Calculated properties

F2 adsorbed on AlN(0001), with NH2 on three in four of the top Al atoms and NH3 on the rest, coverage 1.00 per nm², reacted: split into HF (with H from the surface, unbound) and F (on Al), 1 F-F bond opened by r2SCAN+rVV10 (remark: not checked against measurements; the slab has an unscreened polarization field) -> reactive chemisorption energy, gas-phase reference (negative = exothermic) -5.43 eV
SiH4(ads) on bare β-phase Si3N4(0001), coverage 0.67 per nm², reacted: split into SiH3 (on N and Si) and H (on Si), 1 Si-H bond opened by HSE06-D3//r2SCAN+rVV10 (remark: not checked against measurements; the surface is metastable, as it has a lower form; other products may be lower) -> reactive chemisorption energy, gas-phase reference (negative = exothermic) -4.12 eV
HF on clean Si(100)-p(2×2) with buckled dimers, coverage 0.85 per nm², reacted: split into F (on Si) and H (on Si), 1 F-H bond opened by rev-vdW-DF2//r2SCAN+rVV10 (remark: the same calculation in r2SCAN+rVV10 missed its lab check; other products may be lower) -> reactive chemisorption energy, gas-phase reference (negative = exothermic) -2.81 eV
WF6 adsorbate on Si–CH3-functionalized α-cristobalite SiO2(101) (Si–CH3: 4.9 nm⁻²), coverage 0.61 per nm², reacted: split into WCH3F5 (with CH3 from the surface, unbound) and F (on Si), 1 W-F bond opened by HSE06-D3//r2SCAN+rVV10 (remark: not checked against measurements; other products may be lower) -> reactive chemisorption energy, gas-phase reference (negative = exothermic) -0.42 eV
Ti(NMe2)4 adsorbed on Ru(0001), with a full layer of H in fcc hollows, coverage 0.99 per nm², reacted: TiC8H25N4 (with H from the surface, unbound) by r2SCAN+rVV10 (remark: not checked against measurements; other products may be lower) -> reactive chemisorption energy, gas-phase reference (negative = exothermic) -1.35 eV
MeCHO adsorbed on Si0.5Ge0.5(100)-(2×1), with one H on each dimer atom, coverage 0.82 per nm², reacted: C2H5O (with H from the surface, on Si) by HSE06-D3//r2SCAN+rVV10 (remark: not checked against measurements; one random arrangement of the alloy; other products may be lower) -> reactive chemisorption energy, gas-phase reference (negative = exothermic) -1.88 eV
HBr on clean monoclinic HfO2(001), coverage 0.95 per nm², reacted: split into Br (on Hf) and H (on O), 1 Br-H bond opened by rev-vdW-DF2//r2SCAN+rVV10 (remark: not checked against measurements; the surface is metastable, as it has a lower form) -> reactive chemisorption energy, gas-phase reference (negative = exothermic) -2.67 eV
Si(CH3)3Cl/GaN(10-10) (clean surface), coverage 1.01 per nm², reacted: split into SiC2H6Cl (on Ga and N) and CH3 (on Ga), 1 Si-C bond opened by HSE06-D3//r2SCAN+rVV10 (remark: not checked against measurements; other products may be lower) -> reactive chemisorption energy, gas-phase reference (negative = exothermic) -2.97 eV
SiH3(NEt2) adsorbed on hydroxylated anatase TiO2(001), with 4.7 terminal OH per nm², coverage 0.78 per nm², reacted: SiC4H14N (with H from the surface, unbound) by HSE06-D3//r2SCAN+rVV10 (remark: not checked against measurements; the real surface's reconstruction is left out; other products may be lower) -> reactive chemisorption energy, gas-phase reference (negative = exothermic) -1.08 eV
GaBr3 on an otherwise clean Cu(111) surface, coverage 1.14 per nm², reacted: split into GaBr (on Cu) and 2 × Br (on Cu), 2 Br-Ga bonds opened by r2SCAN+rVV10 (remark: this method missed its lab check; counts from the monomer, though the vapour can be largely dimers; other products may be lower) -> reactive chemisorption energy, gas-phase reference (negative = exothermic) -2.96 eV
SiH4 on an otherwise clean Mo(110) surface, coverage 0.89 per nm², reacted: split into SiH (on Mo) and 3 × H (on Mo), 3 Si-H bonds opened by r2SCAN+rVV10 (remark: this method missed its lab check; other products may be lower) -> reactive chemisorption energy, gas-phase reference (negative = exothermic) -3.22 eV
adsorbed XeF2 on the distorted bare c-TaN(100) surface, coverage 0.65 per nm², reacted: split into Xe (on Ta) and 2 × F (on Ta), 2 Xe-F bonds opened by vdW-DF2 (remark: the same calculation in r2SCAN+rVV10 missed its lab check; the clean slab has a lower form in this method; the thin slab distorts; the surface is metastable, as it has a lower form) -> reactive chemisorption energy, gas-phase reference (negative = exothermic) -8.48 eV